Compound	Symmetry	System	Theory	Remark	Result
CaIn2SnO6	R3, No. 146	pressure: 9 GPa	DFT-HSE06	-	volume change -5.016 %
SrYAgSe3	Cmcm	-	PET-OMAD-S (machine-learned potential)	-	bulk modulus B 47 GPa
BaAgI5Br	P1	-	DFT-HSE06	-	formation energy from the elements -0.89 eV/atom
BSi2P	I-42d	at 2 GPa	DFT-PBEsol	-	mean atomic volume 14.9 Å^3/atom
Fr2Ga2P2O	C2/m, No. 12	-	DFT-HSE06	-	ρ_calc 6.009 g/cc; average nearest-neighbor distance ⟨d_NN⟩ 2.437 Å; unit cell dimension a 12.12 Å; b-axis lattice constant 4.021 Å; c-axis lattice parameter 8.705 Å; β angle of the conventional unit cell 120.1 degrees
L21 Rh2CuSn	-	-	DFT-PBEsol	-	electron-phonon coupling strength λ 0.100; electron mean free path at room temperature 32.71 nm
Ta2W4Mo	R-3m	+1.6% uniaxial strain along [0001], other dimensions held	DFT-HSE06	-	mean density of states in a window of roughly ±0.2 eV centred on E_F 0.280 states/eV per atom; strain energy 5.237 meV atom⁻¹; uniaxial stress (+ tensile, − compressive) 6.055 GPa
YCoAl2	Cmcm	+0.5% uniaxial strain along [100]	DFT-r2SCAN	-	frequency of the lowest Γ-point optical mode (negative values denote imaginary frequencies) 113.6 cm⁻¹
InB3Sb4	Cm, No. 8	-	DFT-r2SCAN	-	average Sb-site bond length (first coordination sphere) 2.329 Å
CaMgC3	Pmn21, No. 31	-	PBEsol+D3(BJ)	-	theoretical energy gap 1.22 eV
NaCu2VSe4	P-42m	-	DFT-HSE06	-	ρ_calc 3.760 g/cc; average nearest-neighbor distance ⟨d_NN⟩ 2.408 Å; unit cell dimension a 5.644 Å; c-axis lattice parameter 7.165 Å; average distance from the Na site to its 4 nearest neighbors 2.912 Å
CsKPb2O3	C2, No. 5	-	PBEsol+D3	-	formation energy from the elements -1.40 eV/atom
MgCdSe2	Cm, No. 8	-	DFT-r2SCAN	-	mean atomic volume 27.5 Å^3/atom
Tl2Ga3P3S3	Pm	-	DFT-PBEsol	without LO-TO splitting	highest optical phonon frequency at Γ 385 cm⁻¹
MgZn2SbAs	C2/m	-	DFT-PBEsol	-	formation energy from the elements -0.19 eV/atom
LuCuO2	R-3m, No. 166	-	DFT-PBEsol	-	m_e* 0.65 m₀